DFT results

NiPdGe (P4/nmm, #129), Ga incorporated on the Ni sublattice (GaNi), doped with 12.5% gallium by HSE → density of states within about 0.4 eV of the Fermi level 0.313 states/eV per atom
monoclinic WP2, Ag incorporated on the W sublattice (AgW), doped with 6.25% silver by GGA-PBEsol → density of states within about 0.4 eV of the Fermi level 0.327 states/eV per atom
MoLa2STe4 (Pm, #6) by mBEEF → density of states within about 0.4 eV of the Fermi level 0.627 states/eV per atom
CoGe (R-3m, #166) by r²SCAN → density of states within about 0.4 eV of the Fermi level 0.316 states/eV per atom, spin polarisation near the Fermi level 10.69 %, largest spin moment on one atom 0.980 μB
SnPtRh2 (P4/mmm, #123), neutral vacancy on the Rh sublattice (VRh), 32-atom host supercell by HSE → density of states within about 0.4 eV of the Fermi level 0.527 states/eV per atom
Mn4MoV (F-43m, #216), neutral vanadium on the Mo site, 24-atom host supercell by HSE → density of states within about 0.4 eV of the Fermi level 0.770 states/eV per atom
Al5Ru8Ti3 (I4mm, #107), Ge incorporated on the Al sublattice (GeAl) (site 1 of 5), substituted fraction x = 1/10 by r2SCAN+D3(BJ) → density of states within about 0.4 eV of the Fermi level 0.597 states/eV per atom
L10 RhV, Co incorporated on the Rh sublattice (Co_Rh), substituted fraction x = 1/16 by r²SCAN → density of states within about 0.4 eV of the Fermi level 1.027 states/eV per atom
Al8MoTaTi2 (Pmm2, #25) by WC → density of states within about 0.4 eV of the Fermi level 0.531 states/eV per atom
Ni2ScP2 (P-3m1, #164) by r²SCAN → density of states within about 0.4 eV of the Fermi level 0.691 states/eV per atom
ScHfZr6 (Amm2), V substituting for Hf, 1 in 4 by HSE → density of states within about 0.4 eV of the Fermi level 0.626 states/eV per atom
Zn4AuHf (P6/mmm, #191), neutral Zn on the Hf site (ZnHf), 36-atom host supercell by r²SCAN → density of states within about 0.4 eV of the Fermi level 0.308 states/eV per atom